Calculated properties

| Compound | Space group | Method | CIELAB lightness L* | CIELAB a* | Color parameter b* | CIE 1976 a,b chroma |
|---|---|---|---|---|---|---|
| Mg5HfIn6 | Immm | r²SCAN | 87 | 0.00 | 0.00 | 0.00 |